Simulation summary

According to r²SCAN on r²SCAN+rVV10 geometries, a surface O atom (bonded to 2 Hf, and to B of the adsorbate; level with the adsorbate-free surface's top heavy atom) beside reacted B2H6 (rearranged) on bare monoclinic HfO2(-111) (coverage 0.76 per nm²) (remark: other products may be lower) has a ground-state Bader charge of O of -1.46 e and a Bader atomic charge q(O) in the core-hole final state, hole charge counted of -0.87 e. According to PBE0-D3(BJ)/SMD//B3LYP-D4, the reaction in which aqueous H₂O₂ oxidizes the silicon–silicon bond of the SiH(GeH₃)(SiH₃)-SiH₃ cluster model for SiGe (3 additional explicit water molecules, 1 M etchant, stepwise oxidation) (remark: this method missed its lab check) has a ΔG‡(25 °C, largest rise from reactants or any earlier minimum) of 119.9 kJ/mol and a lg(k/s⁻¹) per bond from Eyring theory at 25 °C and c(etchant) = 1 mol/L of -8.2. According to ωB97M-V//r²SCAN+rVV10, the reaction Hf-O-H* + SiH3(NiPr2) → Hf-O-SiH3* + HNiPr2 (next cycle's ligand exchange; following O-H* + HfCl4 → O-HfCl3* + HCl and then O-HfCl3* + H2O → O-HfCl2(OH)* + HCl and then O-HfCl2(OH)* + H2O → O-HfCl(OH)2* + HCl and then O-HfCl(OH)2* + H2O → O-Hf(OH)3* + HCl; the grafted Hf is bonded to one O and one OH of the surface) on α-cristobalite SiO₂(101) with 4.9 Q3 silanols (single Si-OH) per nm² (lateral cell area of 1.63 nm²) (remark: r2SCAN+rVV10 missed its lab check on barriers) has an activation energy with respect to the adsorbed reactant of 0.41 eV, an E_TS relative to separated reactants of -0.43 eV, an activation energy of the reverse reaction starting from the adsorbed products of 1.09 eV and an overall energy barrier including desorption (largest rise from any state to a later one) of 0.78 eV. At the HISS level, O_i in amorphous InGaZnO₄ with a low mass density of 4.75 g/cm³ (at a site where it rests at charge 0 as a peroxide ion, with O bonded to Ga at 1.89 Å, In at 2.15 Å, and O bonded to Zn at 2.05 Å, In at 2.22 Å, Fermi level at the conduction band minimum, against ½O2) (remark: a learned potential made the glass; not checked against measurements, and a related check on crystals missed; one site in one model; includes a lasting rearrangement of the glass) shows a formation energy in charge state 0 of 0.96 eV and a formation energy in charge state -2 of -2.18 eV. According to B3LYP-D4/C-PCM with no outer waters, [Ni(CHO₂)(H₂O)₅]+ in aqueous media (octahedral, triplet, ligand bound by 1 carboxyl O; ligand, in any protonation state: formate) has a harmonic wavenumber of the highest-frequency mode of 3825 cm-1. According to transition-state theory on rev-vdW-DF2//r²SCAN+rVV10, the reaction N-H* + Hf(MeCp)2Me2 → N-Hf(MeCp)2Me* + CH4 (Hf(MeCp)2Me2 = dimethylbis(methylcyclopentadienyl)hafnium) at a full inhibitor layer of acetic acid (bound by AcOH + NH2* → C2H3O2* + NH3; 4.3 per nm²) on amorphous Si₃N₄ with 4.3×10¹⁴ cm⁻² NH₂ and 4.3×10¹⁴ cm⁻² NH (surface cell area 1.16 nm², p = 10 Pa) (remark: not checked against measurements; a spectator ligand has slipped on or left its metal; its edge-sharing tetrahedra may be unusually reactive; one patch of a glass that a learned potential made; the slab has a lower form; with estimated vibrations) has a log10 of the net rate per site in s⁻¹ at 150 °C, ignoring competing reactions of -25.9, a log10 of the net rate per site in s⁻¹ at 250 °C, ignoring competing reactions of -21.5 and a log10 of the net rate per site in s⁻¹ at 350 °C, ignoring competing reactions of -18.6. According to PBE0-D3(BJ) on r²SCAN+rVV10 geometries, the reaction Si-O + H2O → Si-OH + H-O of one molecule with one Si-O bond in La₂Si₂O₇ in the amorphous state (one representative site: d(Si–O) = 1.6 Å, attacked Si neighbors 4 O, leaving O neighbors 1 Si + 2 La, ∠Si–O–X = 124°, 134° from this bond) (remark: not checked against measurements; a learned potential made the glass; other bonds change too; the search is unsure in glasses with a metal) has an encounter complex energy relative to the infinitely separated molecule and glass of -0.54 eV. At the DFT (r2SCAN) level, Al on the Si site at the (011) twin boundary in MnP-type NiSi (energetically preferred site, 0.66 nm² of boundary area per solute atom) shows a shortest Al-Ni distance from the solute of 2.38 Å, a shortest Al-Si distance from the solute of 2.63 Å, a Bader charge of the aluminum solute of 1.97 e and a site volume of the Al solute from Voronoi tessellation of 13.2 Å3.